Calculated properties

| compound | case | functional | remark | result |
|---|---|---|---|---|
| Cl-covered InP(110) at a coverage of 16.3 Cl atoms/nm², starting from the clean surface | removal of one surface atom as PCl3(g), 1.47 nm² cell | r²SCAN+rVV10 | not checked against measurements; a rebuilt layer, which a real surface needn't reach; an upper bound | E_removal (easiest site found, any ligands from the surface) 0.78 eV |
| the gas-phase protolysis Ni(CH2CHCH2)Cp + HCOOH → Ni(HCOO)Cp + CH3CHCH2 | - | ωB97M-V//ωB97X-D3(BJ) | this method missed its lab check on transition metals' reaction enthalpies | reaction enthalpy ΔHr (298 K) -53.5 kJ mol⁻¹; Gibbs free energy of reaction at 100 °C and 1 bar -69.0 kJ mol⁻¹; Gibbs free energy of reaction at 200 °C and 1 bar -72.7 kJ mol⁻¹; Gibbs free energy of reaction at 300 °C and 1 bar -76.3 kJ mol⁻¹; Gibbs free energy of reaction at 400 °C and 1 bar -79.8 kJ mol⁻¹ |